Computed values

B3LYP-D4/C-PCM gives the intermediate in the aqueous cleavage of the Ge-F bond of [GeF5-F]²⁻ by water (helped by HF) (3 further explicit waters, etchant at 1 mol/L, dissociative path; at this point: with the bond broken and nothing in its place) (remark: continuum solvation is poor at so high a charge) a Ge–F distance to the leaving group of 5.928 Å.
B3LYP-D4/C-PCM predicts that the intermediate in the aqueous cleavage of the Ge-F bond of Ge(OH)3-F by HCl (3 further explicit waters, etchant at 1 mol/L, its parts already together, associative path; at this point: adduct) has a Ge–F distance to the leaving group of 1.843 Å, a new Ge–Cl bond length of 2.379 Å and an angle between the newly formed bond and the leaving-group bond of 179 deg.